First-principles data

Within hybrid DFT (HSE06), an O vacancy with added F near the interface of amorphous SiO2 on amorphous InGaZnO4 (1.2 Å into the amorphous InGaZnO4 from interface 2) (remark: one site in one model; includes a wider rearrangement of the stack; a lower structure may be missing; not checked against measurements) is found to have an energy of reaction for passivation, atoms referenced to F2 molecules, Fermi energy at midgap of a-InGaZnO4 (negative = exothermic) of -3.64 eV and a ΔE_pass for HF → passivated defect + 1/2 H2, EF at midgap of a-InGaZnO4 (negative = exothermic) of -0.73 eV.
The band of the Si-O stretch of OH bonded to Si (mixed with the motion of the slab's own bonds; the higher in wavenumber of 2 such; one mode per cell) at the reacting site before the step O-H* + SiMe3Cl → O-SiMe2Cl* + CH4 on amorphous SiO2 surface with 4.1 OH groups per nm² (1.5 nm² cell) was studied in rev-vdW-DF2 (remark: such values missed their lab check in r2SCAN+rVV10; one small patch, and a learned potential made the glass), where its harmonic frequency equals 933 cm-1.
An ordered monolayer of the phosphonic acid C6H7O3P (R-PO(OH)2 → RPO3H* + ½ H2, R = phenyl) on bare Mo(110) (4.09 molecules per nm², 2 per cell) was studied in r2SCAN+rVV10 on rev-vdW-DF2 geometries (remark: this kind of calculation missed its lab check; such changes were mostly too negative), where its work-function modification Δϕ due to the coating equals -2.79 eV.
Within r2SCAN-D4//PBE0-D3(BJ), the gas-phase reaction Zn(NMe2)(OH) → Zn(NMe2) + OH (remark: not checked against measurements) is found to have a BDE at 298 K of 402.3 kJ mol⁻¹.
Within ωB97X-D3(BJ), the gas-phase silylation reaction InCl3 + Si2H6 → In(SiH3)Cl2 + SiH3Cl is found to have a S(TS) − S(separated reactants) at 298 K and 1 bar on the singlet spin surface of -158.0 J/(mol K) and a ΔZPVE from the separated reactants to the singlet TS of 6.6 kJ mol⁻¹.
Within RPBE//rev-vdW-DF2, an adlayer of COD on Ru(0001) (1.59 nm² cell, cod: 1,5-cyclooctadiene) (remark: not checked against measurements) is found to have an average adsorption energy per adsorbate at a coverage of 0.6 nm⁻² (negative if bound) of -0.12 eV, an average adsorption energy per adsorbate at a coverage of 1.3 nm⁻² (negative if bound) of 0.02 eV, an average adsorption energy per adsorbate at a coverage of 1.9 nm⁻² (negative if bound) of 0.19 eV and an average adsorption energy per adsorbate at a coverage of 3.1 nm⁻² (negative if bound) of 0.27 eV.
An H on metal at interstitial H (charge -1) in amorphous InGaZnO4 quenched at 270 K/ps was studied in DFT (r2SCAN) (remark: such values missed their lab check, which had only other elements; a learned potential made the glass; some sites aren't minima in HSE06; some sites include a lasting rearrangement of the glass; most sites probably have a lower form), where its size of the quadrupole coupling C_Q of ²H (mean over the 3 sites where it's bonded to 2 Zn) equals 0.051 MHz.
An F atom (in C4F6; bonded to C; F-C 1.29 Å; one of 2 alike) of reacted octafluorocyclobutane (split into C4F6 (on Ta) and 2 × F (on Ta)) on clean cubic TaN(100) in a distorted geometry (coverage 0.65 per nm²) was studied in RPBE ΔSCF on r2SCAN+rVV10 geometries (remark: not checked against measurements; the thin slab distorts; the surface is metastable, as it has a lower form; the slab is probably too thin, so it may be 0.4 eV off; other products may be lower), where its F 1s binding energy shift relative to F bonded to C in gas-phase C4F8 (work function of the adsorbate-free surface added) equals -2.31 eV.